First-principles data

PBE predicts that a two-dimensional crystal of ordered Sb2Se1.5Te1.5 (space group #6) (1 layer thick) (remark: doubtful) has an EA of 4.40 eV.
PBE+D3 gives Se substituting for Sb (next to 1 Cd and 3 Sn) in CdSnSb2 (space group R3m) (1 in 14) (remark: doubtful: it includes the strain energy of another functional's geometry) a substitution energy of -0.21 eV.
LDA gives Ge substituting for B in a sheet of BN (1 in 16) (remark: doubtful) an EA of 4.52 eV.
PBEsol gives a neutral Ru-on-Mo antisite in MoRu (space group P-6m2) (under +1.6% of biaxial strain in the (0001) plane, 36-atom cell, Mo-rich) a formation enthalpy of -0.58 eV.
PBE predicts that ordered Hf0.5Zr0.5O2(001) (space group #113) (slab thickness = 6.4 Å) (remark: doubtful: it includes the strain energy of another functional's geometry) has a γ_surf of 1.41 J m⁻².
Experiment gives bulk TlInSe2 (TlSe type, I4/mcm) a smallest direct gap of 1.36 eV (single crystal, forbidden direct transition fit, optical absorption). LDA gives tetragonal thallium indium diselenide(101) (space group #140) (slab thickness = 7.8 Å) a computed smallest direct gap of 1.548 eV.
MACE-MPA-0 (machine-learned potential) gives a neutral Co-on-Ni antisite (site 1 of 2) in CoNi3 (space group I4/mmm) (32-atom cell, Ni-rich) a formation enthalpy of 0.04 eV.
PBE+D4 gives a neutral Se vacancy (site 4 of 5) in In5Ga3Se5S3 (space group P1) (32-atom cell, from the pure elements) (remark: doubtful: it includes the strain energy of another functional's geometry) a formation enthalpy of 2.38 eV.
r2SCAN+rVV10 gives B2 CoGa(110) (slab thickness = 8.2 Å) a vacuum work function of 4.99 eV.
PBE gives a two-dimensional crystal of ordered HfSe0.5S1.5 an enthalpy of mixing from the two-dimensional end members HfS2 and HfSe2 of the same structure type of 0.249 meV per atom.
PBE predicts that ScCdInO4(11-20) (space group #160) (slab thickness = 5.1 Å) has a computed smallest direct gap of 1.552 eV.
PBE+D3(BJ) predicts that Ga3Al3As2PSb3 (space group #157) has an empirically estimated Vickers hardness of 5.413 GPa, a polycrystalline longitudinal sound velocity of 4.913 km/s, a transverse acoustic velocity vT in polycrystalline form of 2.804 km/s and a Debye temperature derived from elastic moduli of 315.7 K.